Cs2I6Po [Fm-3m], gap: HSE06, wavelength: 589, thickness: 500 by HSE06 (with PBE's spin-orbit coupling added) -> computed excess of the least direct gap over the band gap with spin-orbit coupling 0.00 eV
boron triiodide [P63/mmc] by r²SCAN+D4 -> density-of-states mass of the electrons 3.32 mₑ, electrons' least distance to the next band, among the states near their edge 0.00 eV, electron mass in the lightest direction 1.13 mₑ, electron mass in the heaviest direction 4.08 mₑ, electrons' distance to the next band at their edge 0.02 eV, density-of-states mass of the holes 1.37 mₑ
C3K2N3NaS3 [R3c] by DFT-r2SCAN -> electronic permittivity 2.49, lowest optical vibration at Γ 17 cm⁻¹, highest vibration at Γ, with the longitudinal shift 2144 cm⁻¹, mean frequency of the polar vibrations 34 cm⁻¹
antifluorite Na2S [Fm-3m] by DFT-PBEsol -> density 1.89 g/cm³ [experiment: density = 1.856 g/cm³ (C1)]
Na2HgI4 [I-42m] by DFT-r2SCAN -> electronic permittivity by r2SCAN 3.57
YOCl [R-3m] by DFT-r2SCAN -> net magnetic moment 0.0 μB per atom
Tl2TiO3 [P21/m] by r²SCAN+rVV10 -> change of the mean refractive index with pressure 33.52 10⁻³ per GPa, largest stress-optic coefficient 25.03 per TPa, largest acousto-optic figure of merit for longitudinal sound 90.21 10⁻¹⁵ s³/kg, largest Brillouin figure n⁷p²/ρv 1331 10⁻⁹ m² s/kg
B2F7Rb [P2/c] by r²SCAN+rVV10 (remark: without LO-TO splitting) -> highest zone-center phonon frequency 1255 cm⁻¹
calcium bromide [P-3m1] by r²SCAN+rVV10 -> density 3.44 g/cm³, cohesive energy 4.02 eV/atom [experiment: CaBr2 (Pnnm): density = 3.35 g/cm³ (298 K), cohesive energy = 3.719 eV per atom (experimental atomization energy per formula unit)]
AlBO4Sr [Pccn], temperature: 300 by Boltzmann equation in r²SCAN -> mean lattice thermal conductivity at 300 K by the Boltzmann equation in r2SCAN 2.47 W/(m K), lattice thermal conductivity in r2SCAN at 300 K in the worst direction 1.38 W/(m K), ratio of the lattice thermal conductivity in r2SCAN at 300 K in the best direction to that in the worst 2.5, mean width of the phonons, as a share of their frequency, in r2SCAN at 300 K 2.8 %, share of the lattice thermal conductivity that is tunnelling between modes at 300 K by the Boltzmann equation in r2SCAN 18 %
LaRu3Si2 [P6/mmm] by DFT-r2SCAN -> density 8.25 g/cm³, energy above competing phases 93 meV/atom, states at Fermi level 0.26 per eV per atom
Ac2O5Ti [Pnma] by DFT-r2SCAN -> density 7.22 g/cm³, energy above competing phases -1 meV/atom, cohesive energy 6.88 eV/atom
Hf2N3Sr [P-3m1] by DFT-PBEsol -> resistivity at 300 K of a square wire 8 nm wide 37.7 μΩ cm
BeCuF4 [P21/c] by r²SCAN+rVV10 -> bulk modulus 44 GPa
AsNZr2 [R-3m] by DFT-r2SCAN -> volume 16 Å³ per atom
thallium oxychloride [R-3m] by r²SCAN+rVV10 -> density-of-states mass of the electrons 0.20 mₑ, electron mass in the lightest direction 0.21 mₑ, electron mass in the heaviest direction 0.21 mₑ, electrons' distance to the next band at their edge 2.19 eV, density-of-states mass of the holes 20.26 mₑ, hole mass in the lightest direction 3.43 mₑ
LiTc2Rh3 [Amm2] by DFT-r2SCAN -> density 10.40 g/cm³, energy above competing phases 112 meV/atom, cohesive energy 5.15 eV/atom, states at Fermi level 0.73 per eV per atom
Li7O6Ta [R3] by DFT-HSE06 -> computed least direct gap 6.36 eV
CLiY [P4/nmm] by DFT-HSE06 -> net magnetic moment 0.0 μB per atom
B8 barium oxide by DFT-HSE06 -> formation energy -2.5 eV per atom [experiment: BaO (rock-salt, Fm-3m): formation enthalpy = -133.4 kcal/mol, or -2.892 eV/atom (298 K)]
BaSn4Te5 [I4/m] by r²SCAN+rVV10 -> density 6.06 g/cm³, energy above competing phases 51 meV/atom, cohesive energy 3.46 eV/atom
double perovskite cesium silver indium bromide [Fm-3m] by r²SCAN+rVV10, with polar phonons by Feynman's polaron -> mass of the electrons' large polaron 0.289 mₑ, mass of the holes' large polaron 1.263 mₑ
CaHg2Zn3 [P6/mmm] by DFT-PBEsol -> density 8.99 g/cm³, states at Fermi level 0.40 per eV per atom
SrZnSb2 [I4/mmm] by r²SCAN+rVV10 -> net magnetic moment 0.0 μB per atom
La6ThY [P3m1] by isotropic Eliashberg theory in PBEsol -> superconducting temperature by isotropic Eliashberg theory 8.5 K
titanium silicon carbide MAX phase by DFT-r2SCAN -> depth of absorption at 30.4 nm by TDDFT 13.6 nm, depth of absorption at 58.4 nm by TDDFT 11.1 nm, reflectance at 30.4 nm by TDDFT 0.78 %, reflectance at 58.4 nm by TDDFT 15.2 %
S7Y5 [C2/m] by DFT-r2SCAN -> density 4.04 g/cm³, energy above competing phases 1 meV/atom, cohesive energy 5.84 eV/atom, states at Fermi level 0.12 per eV per atom [experiment: density = 4.18 g/cm³ (X-ray)]
Ca2CdP2 [Cmc21] by DFT-r2SCAN -> density 3.56 g/cm³, energy above competing phases -51 meV/atom, cohesive energy 3.49 eV/atom
O4PaTl [R-3m] by DFT-HSE06 -> computed band gap 2.8 eV
MoNb2Pd2 [I4/mmm] by DFT-r2SCAN -> net magnetic moment 0.0 μB per atom
tungsten oxytribromide [C2/m] by DFT-HSE06 -> computed least direct gap 1.24 eV
Cd3ZnTe4 [Pmn21] by r²SCAN+rVV10 -> volume 33 Å³ per atom